At the DD-PBE0 on HSE06 geometries level, a chromium atom occupying a silicon lattice site in 4H-SiC (No. 186) (4H polytype, charge -1, spin 3/2, on the quasi-cubic site of Si, about Cs symmetry, nucleus: Si with 4 C at 1.85 to 1.89 Å, 3.08 Å from the atom with the most spin, mean of 4 alike) shows a net spin on the atom (in its Voronoi cell) of 0.022 electrons. At the PBEsol on HSE06 geometries level, a complex of a carbon interstitial defect and an oxygen interstitial defect in Si (charge +1, spin 1/2, about Cs symmetry, nucleus: Si with 4 Si at 2.32 to 2.36 Å, 3.38 Å from the atom with the most spin, mean of 2 alike) (remark: sensitive to the k-mesh) shows a net spin on the atom (in its Voronoi cell) of 0.018 electrons. According to PBEsol on HSE06 geometries, F on O's site next to interstitial F in monoclinic HfO2 (P21/c) (charge -1, spin 1/2, on the O site with 3 Hf at a mean 2.08 Å, about C1 symmetry, nucleus: F with 3 Hf at 2.19 to 2.65 Å, 1 F at 2.23 Å and 3 O at 2.35 to 2.47 Å, part of the defect, 2.65 Å from the atom with the most spin) has a net spin on the atom (in its Voronoi cell) of 0.006 electrons. According to DD-PBE0 on HSE06 geometries, a native nitrogen interstitial in beta-Si3N4 (charge 0, spin 1/2, about Cs symmetry, nucleus: Si with 4 N at 1.70 to 1.71 Å, 2.81 Å from the atom with the most spin) has a net spin on the atom (in its Voronoi cell) of 0.008 electrons.